Calculated properties

At the TASK level, V_Ga + H near the Al2SiO5/GaN(0001) interface (3.5 Å into the GaN from its (0001) gallium-face interface with Al2SiO5 (interface 1)) (remark: one site in one model; shallow levels aren't counted; the defect moves or rebonds away from this site; includes a wider rearrangement of the stack; a more oxidized form may be more stable) shows a lowest-energy charge state with the Fermi level at the GaN valence band edge of 4 e and a charge state with the lowest formation energy for EF at the CBM of GaN of -2 e.
According to TASK, a Si dangling bond with three N back-bonds plus an added F atom near the interface between Si3N4 and the polar faces of GaN (1.0 Å into amorphous Si3N4 from interface 2 (N face, (000-1), of GaN)) (remark: one site in one model; shallow levels aren't counted; a lower structure may be missing; the carrier is trapped on other atoms nearby) has a lowest-energy charge state with the Fermi level at the GaN valence band edge of 1 e and a charge state with the lowest formation energy for EF at the CBM of GaN of 0.00 e.
According to HSE, a Ga vacancy near the SiO2/GaN interface, polar faces (5.9 Å into the GaN from interface 1 (Ga-face (0001) GaN against SiO2), site bonded to 4 N) (remark: one site in one model; shallow levels aren't counted; the defect moves or rebonds away from this site) has a lowest-energy charge state with the Fermi level at the GaN valence band edge of 4 e and a charge state with the lowest formation energy for EF at the CBM of GaN of -3 e.
According to r²SCAN, N on O's site near the interface of Al2O3 on GaN(0001) (1.1 Å into the amorphous Al2O3 from interface 2, the N face, (000-1), of GaN against Al2O3, at a site bonded to 3 Al) (remark: one site in one model; shallow levels aren't counted) has a lowest-energy charge state with the Fermi level at the GaN valence band edge of 0.00 e and a charge state with the lowest formation energy for EF at the CBM of GaN of -1 e.
At the HSE level, an N vacancy in the interfacial region of pseudomorphic Al0.5Ga0.5N on GaN(0001) (3.6 Å into the GaN from interface 2 (N-face (000-1) GaN against Al0.5Ga0.5N), site bonded to 4 Ga) (remark: one site in one model; shallow levels aren't counted) shows a lowest-energy charge state with the Fermi level at the GaN valence band edge of 3 e and a charge state with the lowest formation energy for EF at the CBM of GaN of -1 e.